DFT results

| compound | space group | functional | result |
|---|---|---|---|
| Pd2CaO4 | No. 88 | r²SCAN | O quadrupolar coupling constant C_Q (absolute value) 4.22 MHz; highest pure quadrupole resonance frequency of oxygen 1.15 MHz |
| SnThLi2Cl8 | No. 2 | r2SCAN+rVV10 | Th quadrupolar coupling constant C_Q (absolute value) 1915 MHz; highest pure quadrupole resonance frequency of thorium 572 MHz; principal component of the electric field gradient at the tin site -9.37 ×10²¹ V/m²; electric field gradient asymmetry η at the tin nucleus 0.74 |
| Lu2O6S | No. 15 | r²SCAN | S quadrupolar coupling constant C_Q (absolute value) 1.97 MHz; highest pure quadrupole resonance frequency of sulfur 0.995 MHz |
| Zn2Cu15Sr2 | No. 166 | r²SCAN | Zn quadrupolar coupling constant C_Q (absolute value) 8.00 MHz; highest pure quadrupole resonance frequency of zinc 2.40 MHz |
| C7H24NNaO5S2 | P-1 | r2SCAN+rVV10 | N quadrupolar coupling constant C_Q (absolute value) 3.60 MHz; highest pure quadrupole resonance frequency of nitrogen 2.79 MHz |
| ZnScLa2O | No. 123 | r²SCAN | Sc quadrupolar coupling constant C_Q (absolute value) 52.0 MHz; highest pure quadrupole resonance frequency of scandium 11.1 MHz; principal component of the electric field gradient at the zinc site 1.99 ×10²¹ V/m²; electric field gradient asymmetry η at the zinc nucleus 0.00; Zn quadrupolar coupling constant C_Q (absolute value) 5.87 MHz; highest pure quadrupole resonance frequency of zinc 1.76 MHz |
| PdPtGa | Pnma | r²SCAN | Ga quadrupolar coupling constant C_Q (absolute value) 20.9 MHz; highest pure quadrupole resonance frequency of gallium 10.5 MHz |
| NaZn(SO4)F | C2/c | r²SCAN | Zn quadrupolar coupling constant C_Q (absolute value) 18.5 MHz; highest pure quadrupole resonance frequency of zinc 5.38 MHz; principal component of the electric field gradient at the sulfur site 0.41 ×10²¹ V/m²; electric field gradient asymmetry η at the sulfur nucleus 0.62; S quadrupolar coupling constant C_Q (absolute value) 0.690 MHz; highest pure quadrupole resonance frequency of sulfur 0.367 MHz |